crystal; symmetry; case; functional; remark; result
reaction Rh(hfac)(CO)2(g) + 1/2 Al(CH3)3(g) → Rh(s) + 1/2 Al(hfac)(CH3)2(g) + 1/2 Hhfac(g) + 1/4 C2H4(g) + 2 CO(g); -; Hhfac: hexafluoroacetylacetone (enol), hfac: hexafluoroacetylacetonate; CCSD(T) with measured sublimation enthalpies; -; ΔH_298K for the reaction -0.29 eV
AlN(0001), with NH2 on three in four of the top Al atoms and NH3 on the rest; -; reaction Ru(C6H6)(chd) → Ru(C6H6)* + chd (Ru(C6H6)(chd) = (benzene)(1,3-cyclohexadiene)ruthenium), 1.00 nm² cell; r2SCAN+rVV10; "this method missed its lab check on barriers; a lower path may exist; a spin crossing wasn't calculated; the path was followed in a higher electronic state; the polar slab has an unscreened field"; "transition-state energy relative to the adsorbed state 2.64 eV; TS energy relative to separated reactants 2.02 eV"
diamond cubic Si; Fd-3m; In on Si's site; r²SCAN; -; "d_min(In–Si), q = -1 2.48 Å; In off-site displacement, q = -1 0.01 Å"
the reaction cyclo[C(CC)CCC(CH2)CHCH]* → cyclo[C(CC)CCC(CH)CHCH]* + H* on Ru(10-15); -; -; RPBE//rev-vdW-DF2; -; E_a from the adsorbed reactant 1.00 eV
NiSi; #62; H bound to the Ni vacancy, H with 1 Ni and 1 Si neighbors, including Ni vacancy formation, chemical potentials from gaseous H2 for H and the pure element for Ni; RPBE on rescaled r2SCAN geometries; not checked against measurements; "heat of solution without zero-point correction 2.71 eV; solution energy with zero-point vibrational energy (ZPVE) evaluated at the r2SCAN level 2.76 eV"
EI fragmentation of gaseous S(OH) to S⁺ (S(OH) + e⁻ → S⁺ + OH + 2e⁻); -; -; PBE0-D3(BJ)//ωB97X-D3(BJ); not checked against measurements; thermochemical threshold at 0 K 13.71 eV
the gas-phase dissociation MoO2Cl(NEt2)⁺ → MoO2Cl⁺ + NEt2; -; -; ωB97M-V//ωB97X-D3(BJ); "not checked against measurements; the ion is at best metastable"; dissociation energy D_0 4.18 eV
Ti_3 cluster on the clean α-Al2O3(0001) surface; -; lowest-energy geometry found, no chemical reaction with the support; r2SCAN+rVV10; this method missed its lab check; "E_b/n relative to isolated adatoms (positive = attractive) 0.53 eV; detachment energy of one atom to an isolated adatom 0.92 eV; formation energy per metal atom (reference: bulk metal) 0.97 eV; E_b/n relative to isolated gas-phase atoms (positive = bound) 3.90 eV"
gas-phase dissociative ionization e⁻ + P2 → P⁺ + P + 2 e⁻; -; parent molecule: diphosphorus; CCSD(T)//ωB97X-D3(BJ); not checked against measurements; thermochemical threshold at 0 K 15.32 eV
polar orthorhombic (Pca21) ZrO2 with Ba on 3.12% of the cation sites and compensating vacancies on 1.56% of the O sites; -; (111) film at 0% biaxial strain, one quasi-random Zr31BaO63 cell, lowest unconstrained path found for polarization reversal in 32 formula units; r²SCAN; not checked against measurements; switching barrier E_b 46.4 meV per formula unit
interstitial hydrogen in amorphous indium gallium zinc oxide (In:Ga:Zn = 2:2:1); -; q = -1, O–H group with O–Ga = 1.90, 2.03 Å and H···O = 1.78 Å to the next O; r²SCAN; "a learned potential made the glass; this method's wavenumbers just missed their lab check"; "ν_O-H (harmonic) 3243 1/cm; r(O–H) 0.989 Å; Bader charge of H 0.62 e"
gaseous HfCl3(OtBu); -; name: (tert-butoxo)trichlorohafnium; ωB97M-V//ωB97X-D3(BJ); -; "O 2p component of the MO emptied upon vertical ionization 46 %; C 2p component of the MO emptied upon vertical ionization 28 %; Cl 3p component of the MO emptied upon vertical ionization 14 %; H 1s component of the MO emptied upon vertical ionization 5 %; rms radius of the hole orbital for vertical ionization 2.1 Å"
the reaction Ni(CH2CHCH2)2* → Ni(CH2CHCH2)(CH2CHCH)* + H* on Ni-terminated δ-Ni2Si(100) (axes b < a < c); -; -; harmonic transition-state theory on RPBE//rev-vdW-DF2; -; "log10 of the forward rate constant in s⁻¹ at 200 °C 7.5; log10 of the forward rate constant in s⁻¹ at 300 °C 8.5; log10 of the forward rate constant in s⁻¹ at 400 °C 9.2; log10 of the backward rate constant in site⁻¹ s⁻¹ at 300 °C and unit coverages 8.5; log10 γ at 300 °C, γ = reaction probability per gas-surface collision -0.1"
isolated system of one neutral magnesium atom and one neutral tin atom; -; lowest electronic state found, relative to the separated-atom limit; scalar-relativistic Hartree-Fock; not checked against measurements; "V(r = 0.5 Å) 1149.5 eV; V(r = 0.6 Å) 664.0 eV; V(r = 0.7 Å) 413.5 eV; V(r = 0.8 Å) 267.7 eV; V(r = 0.9 Å) 168.9 eV; V(r = 1 Å) 106.9 eV"
free-standing (111) slab of polar orthorhombic (Pca21) Hf0.5Zr0.5O2 with 2 cation layers; -; polar direction c, Hf/Zr/Hf/Zr plane sequence, each surface loses 4 O per 45 Å² cell and gains 2 F per O lost; r2SCAN+rVV10; "not checked against measurements; it may have no barrier to the lower form; only metastable"; "mean bond length of F bound to 3 cations (inside the film) 2.31 Å; mean Bader charge of F bound to 3 cations (inside the film) -0.81 e"
an O vacancy with added H near the interface of amorphous HfO2 on amorphous In3GaZn2O8; -; 2.9 Å into the amorphous In3GaZn2O8 from interface 1; HSE; one site in one model; "net magnetic moment (spin only) in charge state +1 0.00 μB; d(H–In), shortest bond of the H atom, q = +1 1.834 Å; IAO charge of the H atom, charge state +1 -0.23 e"
amorphous multicomponent oxide with In, Ga and Zn cations in a mole ratio of 2:1:1; -; O atom (neighbours In at 2.01 Å (which has 4 O), In at 2.09 Å (5 O), In at 2.12 Å (5 O)), undefected host, quenched structure no. 1, broadening width 1 eV, energies corrected to reproduce the experimental peak in ZnO; LAK with a full core hole on r2SCAN geometries; "not checked against measurements; a learned potential made the glass"; "O K-edge absorption cross section at the 1st of 3 peaks 0.84 Mb; O K-edge absorption cross section at the 2nd of 3 peaks 0.72 Mb; σ_abs at the 3rd of 3 O K-edge peaks 0.80 Mb"
monoclinic ZrO2; P21/c; Cu on Zr's site, charge +1, spin 1, about C1 symmetry, nucleus: Zr with 7 O at 2.04 to 2.36 Å, 2.36 Å from the atom with the most spin; PBEsol on HSE06 geometries; "hardly checked against measurements for such a metal; a lower, rearranged state exists; the isotropic part is numerically unsure by about 3 MHz; the isotropic part lacks core polarization"; ⁹¹Zr isotropic hyperfine coupling constant 6.47 MHz
ZrCl4 adsorbed on bare W(110); -; coverage 0.88 per nm², intact; vdW-DF2; "the same calculation in r2SCAN+rVV10 missed its lab check; partly dissociated, with a bond stretched by over 18%"; ΔE_ads (negative means binding) -1.68 eV
monolayer MoS2, with one top S in 16 missing; -; etch step CCl4(g) → CCl3 (near the surface, with no covalent bond to it) + Cl (on 3 Mo) (CCl4 breaking its C-Cl bond), surface area of 1.40 nm² per cell; r2SCAN+rVV10; -; "chlorine-carbon distance in the transition-state geometry, for the bond that breaks 2.10 Å; lower-bound estimate of the imaginary harmonic frequency at the transition state 162 1/cm"
ZrSi; Cmcm; off-center N on Si's site; RPBE + defect scattering theory; not checked against measurements; direction-averaged residual resistivity per atomic percent in the dilute limit 28.8 μΩ cm per at.%
bcc W(110) / 4 atomic planes of W2N (fcc metal with ordered N in half of its octahedral holes)(001) / bcc W(110) junction; -; layers given from bottom to top, coincidence supercell of 8:3:8 surface cells, strain ≤ 3%, close-packed directions rotated by 8° then 8° from one crystal to the next; RPBE; "the same calculation in r2SCAN missed its lab check; an idealized interface; a layer is distorted or partly rebuilt; a lower structure may exist"; W_adh (W2N/upper W) 4.34 J m⁻²
an isolated pair of neutral Al and Au atoms; -; lowest electronic state found, positive if the Au end is positive; scalar-relativistic r2SCAN; -; "dipole moment at R = 0.6 Å 0.87 D; dipole moment at R = 0.7 Å 1.80 D; dipole moment at R = 0.8 Å 2.53 D; dipole moment at R = 0.9 Å -0.91 D; dipole moment at R = 1 Å 0.74 D; dipole moment at R = 1.1 Å -0.12 D"
aqueous-phase oxidation of the germanium–hydrogen bond of GeH(GeH3)F-H, a cluster representing germanium, by peroxyacetic acid; -; 3 extra explicit H2O, [etchant] = 1 M, multistep oxidation pathway; ωB97M-V/SMD//B3LYP-D4; "this method missed its lab check; no saddle was found, so a constrained structure stands in for it"; Gibbs free energy of the first transition state (Ge-O bond formation) relative to the separated reactants at 25 °C 29.6 kJ mol⁻¹
an isolated pair of neutral B and S atoms; -; lowest electronic state found, relative to the separate atoms; scalar-relativistic CCSD(T); not checked against measurements; "V(r = 0.07 Å) 10364.9 eV; V(r = 0.1 Å) 6155.4 eV; V(r = 0.125 Å) 4332.0 eV; V(r = 0.15 Å) 3210.3 eV; V(r = 0.2 Å) 1959.4 eV; V(r = 0.25 Å) 1293.4 eV"
bare W(110) vs. methylated amorphous SiO2 standing in for SiOCH, σ(Si-CH3) = 2.8 nm⁻², σ(OH) = 1.4 nm⁻²; -; "initial uptake of bis(ethylcyclopentadienyl)ruthenium after the inhibitor aniline (100 Pa; a layer with a one-molecule gap in each cell wherever it stays), precursor supplied at 10 Pa"; transition-state theory on rev-vdW-DF2//r2SCAN+rVV10 (no better than guessing on published processes); "this method missed its lab check on sticking probabilities; first steps on ideal surfaces, not a film's selectivity; one patch of a glass that a learned potential made; the limits are for a further step that takes 1 s or no time; the slab may have a lower form; this approach missed its lab check on selectivity; uptake on SiOCH is rough; uptake on W(110) may be too high"; "lower limit of log_10[R_uptake(W(110))/R_uptake(SiOCH)] at 150 °C 19.1; upper limit of log10(R_W(110)/R_SiOCH) for uptake at 150 °C 22.0"
initially bare CoSi2(111), ending in a Si-Co-Si trilayer, after adsorbing 16.4 H per nm²; -; surface area of 1.10 nm² per cell; RPBE//r2SCAN+rVV10; -; "vacuum level relative to the Fermi level 4.48 eV; change in work function from the unmodified surface -0.57 eV"
isolated system of one neutral helium atom and one neutral osmium atom; -; most stable electronic state found within the spin-unrestricted approach; scalar-relativistic r2SCAN; spin-contaminated, so the true ground state's may differ; "N↑ − N↓ at 0.8 Å separation 0.00; N↑ − N↓ at 0.9 Å separation 0.00; N↑ − N↓ at 1 Å separation 0.00; N↑ − N↓ at 1.1 Å separation 0.00; N↑ − N↓ at 1.2 Å separation 0.00; N↑ − N↓ at 1.5 Å separation 2"
α-quartz SiO2; P3221; As on O's site, in its lowest form at each charge; r²SCAN; "the supercell may bias an open shell's anisotropy; not checked against measurements"; "algebraically smallest eigenvalue of P_ij, the elastic dipole tensor, in the 0 charge state (positive if the crystal expands) 3.4 eV; middle principal value of the elastic dipole tensor P_ij at q = 0 (positive = expands the crystal) 5.2 eV; highest principal component of the elastic dipole tensor, P_max (charge state 0, positive for expansion of the host) 13.7 eV"
Ta2N; P-31m; Co on N's site, the lowest of the inequivalent sites, rich limits set by the pure elements or spontaneous vacancies, ignoring other compounds; optB86b-vdW on r2SCAN geometries; not checked against measurements; "heat of solution of bulk cobalt at the Ta-rich limit 2.54 eV; heat of solution of bulk cobalt at the N-rich limit 5.64 eV"
gas-phase dissociative electron attachment e⁻ + Hmmp → CH3OCHC(CH3)2OH⁻ + H; -; parent molecule: 1-methoxy-2-methyl-2-propanol; B2GP-PLYP-D3(BJ)//ωB97X-D3(BJ); not checked against measurements; thermochemical threshold at 0 K 3.72 eV
gaseous ZrCl4(CO); -; name: carbonyltetrachlorozirconium; ωB97M-V//ωB97X-D3(BJ); not checked against measurements; "first vertical ionization energy 11.59 eV; ionization energy (adiabatic) 10.59 eV; vertical electron affinity 1.30 eV; adiabatic electron affinity 2.02 eV; VDE (anion) 2.80 eV"